| Formula | Case | Method | Remark | Result |
|---|---|---|---|---|
| elementary step CHCH2OH* + O* → CCH2OH* + OH* on Ru(0001) | - | RPBE//rev-vdW-DF2 | not checked against measurements | reaction energy at infinite separation of the adsorbed species 0.19 eV |
| amorphous SiO2 surface bearing 4.1 OH groups per nm² | reaction O-H* + HfCp(NMe2)3 → O-Hf(C5H5)(NMe2)2* + HNMe2 (HfCp(NMe2)3 = (cyclopentadienyl)tris(dimethylamido)hafnium) at a full inhibitor layer of 2,2,6,6-tetramethyl-3,5-heptanedione (enol) (bound by Hthd + OH* → C11H19O2* + H2O; 1.4 per nm²), less one molecule per cell,, 1.45 nm² of surface per supercell | optB88-vdW//r2SCAN+rVV10 | not checked against measurements; one patch of a glass that a learned potential made; the slab has a lower form | ΔEr for forming the adsorbed products from the non-interacting reactants -2.04 eV; reaction energy to the fully separated products, referenced to the separated reactants -1.76 eV |
| the reaction AlH(acac)* → AlH* + acac* on Mo(110) | acac: acetylacetonate | RPBE//rev-vdW-DF2 | this method puts whole depositions too far uphill | reaction energy at infinite separation of the adsorbed species 0.17 eV |